Computed values

formula; symmetry; system; theory; remark; electron effective mass [m_e]
Cs2Pb2IBr5; Cm; -; DFT (PBEsol); -; 0.59
Cu2CdSiSe3Te; Cm, #8; -; DFT (r2SCAN); -; 0.10
Mo3S3SeTe2; Cm; sheet, 1 layer; HSE06+D3; doubtful; 0.65
CaO3; Aea2; -; optB88-vdW; -; 1.38
Ge4Ga4Bi4Se3S; P3m1; -; r2SCAN+D3(BJ); -; 0.56
BaGa2Te4; Cccm, #66; -; DFT (r2SCAN); -; 0.27
Cs5CuAs2; R-3m, #166; -; DFT (PBEsol); -; 0.42
Zr5GeN8; I-4, #82; -; TM; -; 0.29
Sn2Se3; Pnma; -; DFT (LDA); doubtful: the gap is so narrow that the bands may be inverted; 0.65
NaAgIn2Te4; I-42m; -; DFT (LDA); doubtful: the gap is so narrow that the bands may be inverted; 0.05
Rb3RhH6; Fm-3m, #225; -; r2SCAN+rVV10; -; 0.55
AsSeCl; P21/m; -; MGGAC; -; 0.52